PtSnS [Pca21] by PBEsol (remark: doubtful) -> hole mass (harmonic mean over directions) 0.450 m_e
WTiNaKN₄ [I4̄, no. 82] by r2SCAN -> hole mass (harmonic mean over directions) 1.289 m_e, highest zone-centre vibration of the computed cell 1018 cm⁻¹, energy of mixing from K2TiWN4 and Na2TiWN4 in the I-4 structure 22.90 meV/atom
YInSc₂N₄ [R3̄m, no. 166] by mBJ -> hole mass (harmonic mean over directions) 0.482 m_e
lanthanum orthoantimonate [I4₁/a, no. 88] by rMS-RPBEl (remark: doubtful) -> hole mass (harmonic mean over directions) 1.482 m_e
ZnCaO₂ [R3̄m, no. 166] by LDA -> hole mass (harmonic mean over directions) 1.198 m_e, elastic constant C11 112.1 GPa, elastic constant C12 47.38 GPa, elastic constant C13 67.42 GPa, elastic constant C33 282.6 GPa
HfSe₂Br₂ [P1̄, no. 2] by r2SCAN+D3(BJ) -> hole mass (harmonic mean over directions) 1.575 m_e, highest zone-centre vibration of the computed cell 319.6 cm⁻¹
Zr₃Se₂SH₃Cl₃ [Cm, no. 8] by MVS (remark: doubtful) -> hole mass (harmonic mean over directions) 0.767 m_e
BaSbBiO₆ [P312, no. 149] by MS-PBEl (remark: doubtful) -> hole mass (harmonic mean over directions) 5.999 m_e
In2TeS4 [C2/m] by rVV10 -> hole mass (harmonic mean over directions) 0.721 m_e, shear modulus (Hill average) 10.36 GPa, Young's modulus (Hill average) 26.66 GPa, Poisson's ratio (Hill average) 0.286
ThK₂Sb₂ [P3̄m1, no. 164] by MS1 (remark: doubtful) -> hole mass (harmonic mean over directions) 0.451 m_e
Tl₂LiRbBrCl₃ [Pm, no. 6] by LAK -> hole mass (harmonic mean over directions) 1.644 m_e
V₂MgCl₆ [C2/m, no. 12] by HSE06+D3(BJ) (remark: not the ground state; doubtful) -> hole mass (harmonic mean over directions) 5.270 m_e
NbLaPb₂O₆ [I4/m, no. 87] by vdW-DF -> hole mass (harmonic mean over directions) 0.690 m_e
In2Ga5P6Sb [R3m] by r2SCAN -> hole mass (harmonic mean over directions) 0.195 m_e
BaSrH3I [C2/m] by LDA -> hole mass (harmonic mean over directions) 0.271 m_e
FeScBa₂O₆ [Fm3̄m, no. 225] by r2SCAN-L (remark: not the ground state; doubtful: the gap is so narrow that the bands may be inverted) -> hole mass (harmonic mean over directions) 1.369 m_e
SbBiTeSe₂ [Cm, no. 8] by LDA (remark: doubtful: the gap is so narrow that the bands may be inverted) -> hole mass (harmonic mean over directions) 0.190 m_e
Mg₂SeTe [P4/mmm, no. 123] by r2SCAN -> hole mass (harmonic mean over directions) 0.383 m_e
Mo₂SrBaO₈ [I4̄m2, no. 119] by r2SCAN (remark: doubtful) -> hole mass (harmonic mean over directions) 2.586 m_e
Sb₂GaN₂As [P3m1, no. 156] by PBEsol (remark: doubtful: the gap is so narrow that the bands may be inverted) -> hole mass (harmonic mean over directions) 0.315 m_e
AlZn₂AgSe₂S₂ [Fmm2, no. 42] by r2SCAN+D3(BJ) -> hole mass (harmonic mean over directions) 0.913 m_e, highest zone-centre vibration of the computed cell 427.6 cm⁻¹, energy of mixing from AgZn2AlSe4 and AgZn2AlS4 in the I-42m structure 7.181 meV/atom
CsRbO [F4̄3m, no. 216] by r2SCAN -> hole mass (harmonic mean over directions) 2.681 m_e, median energy of the optical transitions 6.559 eV
SrAuSi2P3 [P21/m] by optB88-vdW -> hole mass (harmonic mean over directions) 0.399 m_e
Al₂AsSb [P3m1, no. 156] by PBEsol (remark: doubtful: the gap is so narrow that the bands may be inverted) -> hole mass (harmonic mean over directions) 0.221 m_e
AuAlS2 [Pccm] by rVV10 -> hole mass (harmonic mean over directions) 0.325 m_e, shear modulus (Hill average) 16.82 GPa, Young's modulus (Hill average) 42.40 GPa, Poisson's ratio (Hill average) 0.260
Na2Al2Po3Te [Fmm2] by vdW-DF-C09 (remark: doubtful) -> hole mass (harmonic mean over directions) 0.383 m_e
YCuS2 [P2/m] by r2SCAN+D3(BJ) -> hole mass (harmonic mean over directions) 0.564 m_e
MgThI6 [P-31m] by r2SCAN+rVV10 -> hole mass (harmonic mean over directions) 1.221 m_e
RhAlF₆ [R3̄, no. 148] by r2SCAN (remark: doubtful) -> hole mass (harmonic mean over directions) 6.187 m_e
ZnBeSeTe [P3m1, no. 156] by PBEsol -> hole mass (harmonic mean over directions) 0.322 m_e, shear modulus (Hill average) 33.80 GPa, Young's modulus (Hill average) 85.93 GPa, elastic constant C11 109.8 GPa, elastic constant C12 41.73 GPa
Sc4Pt4BiSb3 [P-43m] by PBEsol -> hole mass (harmonic mean over directions) 0.173 m_e, shear modulus (Hill average) 55.98 GPa, Young's modulus (Hill average) 145.6 GPa, highest zone-centre vibration of the computed cell 255.2 cm⁻¹, energy of mixing from ScPtSb and ScPtBi in the F-43m structure 1.547 meV/atom, Poisson's ratio (Hill average) 0.301
cesium dititanate [C2/m, no. 12] by PBEsol (remark: doubtful) -> hole mass (harmonic mean over directions) 2.356 m_e